Simulation summary

crystal & symmetry & system & functional & remark & result \\
\hline
BaAg2SiSe2Te2 & Fmm2 & - & HISS & - & calculated band gap Eg 1.7 eV \\
(100)-oriented Ti₂Nb₅Mo surface & #139 & thickness t = 11.4 Å & r2SCAN & - & surface energy σ 2.2 J m⁻² \\
Ca₂Pd₃AuSi₄ & #115 & - & r2SCAN & - & DOS within ~0.4 eV of EF 0.441 states/eV per atom \\
ZrZn₂Sb & #119 & - & r2SCAN-L & - & calculated band gap Eg 0.0 eV \\
(001)-oriented Ti₂NbIn surface & #63 & thickness t = 4.7 Å & HSE12s & doubtful: the cells may differ in a second way, such as a distortion that only some of them made, so their differences needn't come from the stated change & DOS within ~0.2 eV of EF 0.878 states/eV per atom \\
(010)-oriented Pt₅PdGe₂Si surface & #38 & thickness t = 22.8 Å & HSE06 & - & E_vac − EF 5.0 eV \\
Mn₂Rh₆B & #225 & Bᵢ⁰, 36-site supercell & HISS & doubtful & net spin magnetic moment per cell 37.41 Bohr magnetons \\
PtNb₂Te₆ & #12 & - & r2SCAN+rVV10 & - & DOS within ~0.4 eV of EF 0.288 states/eV per atom; GH 16.82 GPa; Hill Young's modulus EH 43.14 GPa; VRH Poisson's ratio 0.283 \\
ScAl3N4 & Amm2 & neutral O interstitial, 64-atom cell, from the pure elements & SCAN & doubtful: it includes the strain energy of another functional's geometry & formation energy -0.1 eV \\
MnFe₂Ga₃ & #65 & Ru_Fe, substitution level 1/12 & r2SCAN & - & DOS within ~0.4 eV of EF 0.416 states/eV per atom; spin polarisation in the vicinity of the Fermi level -5.42 %; net spin magnetic moment per cell 1.137 Bohr magnetons; maximum site-projected spin moment 3.387 Bohr magnetons \\
Co₅Ni₂Ge₄ & #156 & - & AM05 & - & DOS within ~0.4 eV of EF 0.941 states/eV per atom; spin polarisation in the vicinity of the Fermi level -29.77 %; maximum site-projected spin moment 1.349 Bohr magnetons \\
Sc2ZrNiCu2Al2Ga & Amm2 & - & LDA & - & DOS within ~0.4 eV of EF 0.602 states/eV per atom \\